Calculated properties

InHg2LiSe2S2 (C2, no. 5), SL with (m, n) = (1, 1); PBEsol; m_e*: 0.10 m₀
Mg2SrBaO8 (C2, no. 5), SL with (m, n) = (2, 2); PBEsol; m_e*: 1.90 m₀
RhNaSe2 (R-3m, no. 166); PBEsol; m_e*: 0.25 m₀
Sc2LiNaS4 (P3m1, no. 156), SL with (m, n) = (1, 1); r²SCAN; m_e*: 0.79 m₀
B2AsP (Pmc21, no. 26); PBEsol+D3(BJ); m_e*: 0.30 m₀
CuLaBaSe3 (P21/m, no. 11); PBEsol; m_e*: 0.59 m₀
GaAlN2 (P3m1, no. 156), SL with (m, n) = (1, 1); PBEsol; m_e*: 0.23 m₀
SnAu2Ag2GeO4 (C2, no. 5), SL with (m, n) = (1, 1); r²SCAN; m_e*: 0.55 m₀
beta-cristobalite silica (I-42d, no. 122); PBEsol; m_e*: 0.55 m₀; vs experimental value: SiO2 (amorphous): electron mass 0.5 m_e (film, tunnelling effective mass, thermally grown thin oxide, Fowler-Nordheim tunnelling)
HfRbCsF4Br2 (Cm, no. 8), SL with (m, n) = (1, 1); r²SCAN; m_e*: 2.56 m₀
YAuO2 (P63/mmc); mBJ (remark: doubtful); m_e*: 0.53 m₀
PbMgP2 (I-42d, no. 122); r²SCAN; m_e*: 0.10 m₀
delafossite silver gallium oxide (R-3m, no. 166); r²SCAN+D3(BJ); m_e*: 0.35 m₀
chalcopyrite copper aluminum diselenide (I-42d, no. 122); r²SCAN; m_e*: 0.15 m₀
Lu2TaNbO8 (P-1), 2 + 2 superlattice; r²SCAN (remark: doubtful); m_e*: 2.30 m₀
ZnMgS2 (P3m1, no. 156), SL with (m, n) = (2, 2); BLYP+U; m_e*: 0.21 m₀